First-principles data

SiGe (P6₃/mmc); DFT-PBE; electronic DOS in a window of about ±0.2 eV centered on the Fermi energy 0.371 states/eV per atom; Voigt–Reuss–Hill shear modulus 26.58 GPa; E_Hill 71.05 GPa; energy per atom referenced to the P63mc structure 303.7 meV per atom
zirconium orthogermanate (Cmmm); DFT (LDA) (remark: doubtful: it includes the strain energy of another functional's geometry); formation energy from the elements -2.9 eV atom⁻¹
Fe₂Co₇Ni (P3m1); DFT-PBEsol (remark: doubtful: it includes the strain energy of another functional's geometry); formation energy from the elements 0.0 eV atom⁻¹
zirconium(IV) oxide (P4₂/nmc), -2.25% strain applied along the [110] axis; HSE06@PBE; calculated direct gap Eg,dir 6.109 eV [observed: ZrO2 (tetragonal, P42/nmc): smallest direct gap 5.87 eV (film, nanostructure, 5 nm layers in Al2O3 nanolaminate, Al2O3 absorption subtracted, optical transmission and reflection)]